Simulation summary

With ωB97M-V//r2SCAN+rVV10, we obtain for the reaction [C11H19O2]* + HfCp(NMe2)3 → NMe2* + [C11H19O2]Hf(C5H5)(NMe2)2* (HfCp(NMe2)3 = (cyclopentadienyl)tris(dimethylamido)hafnium) at a full inhibitor layer of 2,2,6,6-tetramethyl-3,5-heptanedione (enol) (bound by Hthd + OH* → C11H19O2* + H2O; 1.4 per nm²), less one molecule per cell, on amorphous SiO2 surface with an OH density of 4.1 nm⁻² (in-plane cell area 1.45 nm²) (remark: not checked against measurements; one patch of a glass that a learned potential made; other bonds change too; the slab has a lower form) a reaction energy from the separated reactants to the adsorbed products of -2.38 eV. Calculations on the reaction Cu(cyclo[CCHCHCHCH])(P(CH3)3)* → Cu(P(CH3)3)* + cyclo[CCHCHCHCH]* on Cu(111) with optB88-vdW//rev-vdW-DF2 (remark: this method puts whole depositions too far uphill) yield an energy change of the surface reaction, each species adsorbed on its own of 0.83 eV.